Calculated properties

* HfO2 (amorphous, 6.7 surface OH per nm²), Hf atom (in Cl2HHfO; bonded to O and 2 Cl, and to 2 O of the surface) of the adsorbed product of the step O-HfCl3* + H2O → O-HfCl2(OH)* + HCl (earlier: HfCl4 binds at O-H and loses Cl as HCl), coverage 0.84 per nm²: PBEsol ΔSCF on r2SCAN+rVV10 geometries (remark: its lab check passed, but had no case like this; one small patch, and a learned potential made the glass; the product may have lower forms; less sure for a transition metal in a compound) core-level Hf 4f7/2 binding-energy shift (relative to the substrate's own line) 0.70 eV